| crystal | system | method | net magnetic moment μ [μ_B/atom] |
|---|---|---|---|
| Fe8N | (101)-cut slab, film thickness ~8 Å | HSE06 hybrid DFT | 2.56 |